DFT results

compound, system, method, result
entrance-channel complex of the gas-phase RhCl₃ + Si₂H₆ → Rh(SiH₃)Cl₂ + SiH₃Cl silylation, singlet, ωB97X-D3(BJ), r(Rh–H) for the extra bond linking the two reactants 1.76 Å; Mayer bond order of the additional Rh–H bond between the two reactants 0.33; r(Rh–Si) for the extra bond linking the two reactants 2.66 Å; Mayer bond order of the additional Rh–Si bond between the two reactants 0.33; net Hirshfeld charge on the first reactant moiety -0.21 e
the gas-phase ligand exchange Rh(acac)(cod) + BH3 → RhH(cod) + BH2OC(CH3)(CHC(CH3)(O)), "acac: acetylacetonate, cod: 1,5-cyclooctadiene", ωB97X-D3(BJ), length of the new rhodium–hydrogen bond in the first reaction product 1.59 Å; Mayer bond order between the newly bonded Rh and H atoms in the first product 0.89; Hirshfeld stockholder charge on the first product's rhodium atom 0.26 e; r(B–O) for the bond formed in the second product 1.53 Å; MBO of the newly formed B–O bond in product 2 1.58; B Hirshfeld charge (product 2) 0.06 e
gas-phase formation of RhHCl₂ and AlH₂Cl from RhCl₃ and AlH₃ via ligand exchange, -, ωB97X-D3(BJ), length of the new rhodium–hydrogen bond in the first reaction product 1.51 Å; Mayer bond order between the newly bonded Rh and H atoms in the first product 0.94; Hirshfeld stockholder charge on the first product's rhodium atom 0.44 e; r(Al–Cl) for the bond formed in the second product 2.10 Å; MBO of the newly formed Al–Cl bond in product 2 1.18; Al Hirshfeld charge (product 2) 0.52 e
gas-phase formation of RhH(CH₂CHCH₂)₂ and Al(CH₂CHCH₂)(CH₃)₂ from Rh(CH₂CHCH₂)₃ and AlH(CH₃)₂ via ligand exchange, -, ωB97X-D3(BJ), length of the new rhodium–hydrogen bond in the first reaction product 1.52 Å; Mayer bond order between the newly bonded Rh and H atoms in the first product 0.86; Hirshfeld stockholder charge on the first product's rhodium atom 0.29 e; r(Al–C) for the bond formed in the second product 2.00 Å; MBO of the newly formed Al–C bond in product 2 1.48; Al Hirshfeld charge (product 2) 0.49 e
gas-phase formation of RhHCl₂ and BH₂Cl from RhCl₃ and BH₃ via ligand exchange, -, ωB97X-D3(BJ), length of the new rhodium–hydrogen bond in the first reaction product 1.51 Å; Mayer bond order between the newly bonded Rh and H atoms in the first product 0.94; Hirshfeld stockholder charge on the first product's rhodium atom 0.44 e
gaseous RhHF2⁺, "quartet, cation of: difluorohydridorhodium", ωB97X-D3(BJ), interatomic distance d(Rh-H) 1.528 Å; distance from central Rh to ligand F 1.781 Å; F–Rh–F valence angle 175 deg; minimum F-Rh-H angle 92 deg; largest F–Rh–H bond angle 93 deg